Computed values

Task: estimate the PBEsol result for orthorhombic Ta₃GeC (space group No. 63).
Answer: average DOS within approximately ±0.2 eV of the Fermi level 0.386 states/eV per atom, Voigt–Reuss–Hill shear modulus 120.7 GPa, VRH Young's modulus 310.8 GPa, VRH Poisson's ratio 0.288, longitudinal wave speed c_L in a polycrystal 5.277 km/s and transverse acoustic velocity v_T in polycrystalline form 2.880 km/s